{"formula": "the gas-phase reaction Se(CF3)Cl → SeCl + CF3", "xc": "PBE0-D3(BJ)", "Se-C distance to the leaving ligand in the reactant [Å]": 1.968, "total Wiberg-Mayer bond order to the leaving ligand": 0.92, "relaxed force constant of the bond that breaks [N/m]": 238, "Bader charge on the leaving ligand in the reactant [e]": -0.18, "electronic dissociation energy to unrelaxed fragments [kJ/mol]": 258}
{"formula": "the gas-phase reaction SeH(vinyl) → SeH + vinyl", "xc": "PBE0-D3(BJ)", "Se-C distance to the leaving ligand in the reactant [Å]": 1.889, "total Wiberg-Mayer bond order to the leaving ligand": 1.07, "relaxed force constant of the bond that breaks [N/m]": 295, "Bader charge on the leaving ligand in the reactant [e]": -0.16, "electronic dissociation energy to unrelaxed fragments [kJ/mol]": 343}